When rhombohedral B2 Ba2 Co1 O6 (R-3m) ((0001)-plane biaxial strain: +2.4%) is calculated with r²SCAN, the net spin moment is 0.27 μ_B/atom.
When orthorhombic Co2 Ir1 W1 (Cmcm) ((010)-plane biaxial strain: +0.8%) is calculated with r²SCAN, the net spin moment is 0.40 μ_B/atom.
When triclinic As2 Cu3 O8 (P-1) is calculated with GGA-PBEsol (remark: not the ground state), the net spin moment is 0.19 μ_B/atom.
As measured, unstrained CoFe (Pm-3m) has a saturation moment per atom of 2.5 μB (0 K). We ran HSEsol on B2 CoFe (Pm-3m) ((110)-plane biaxial strain: +1.5%) and found that its net spin moment is 2.48 μ_B/atom.